Calculations on HfTi3N4 (space group C2/m) with PBEsol yield a shortest distance from Hf to its first shell of neighbours of 2.160 Å and a longest distance from Hf to its first shell of neighbours of 2.254 Å. Calculations on ordered Hf0.5Zr0.5O2 (space group P21/m) with PBE yield a shortest distance from Hf to its first shell of neighbours of 2.063 Å and a longest distance from Hf to its first shell of neighbours of 2.068 Å. With PBEsol, we obtain for Hf2ZrTiN4 (space group Cm) a shortest distance from Hf to its first shell of neighbours of 2.194 Å and a longest distance from Hf to its first shell of neighbours of 2.268 Å. Calculations on HfSnSiO6 (space group P2) with PBE yield a shortest distance from Hf to its first shell of neighbours of 1.938 Å and a longest distance from Hf to its first shell of neighbours of 1.941 Å.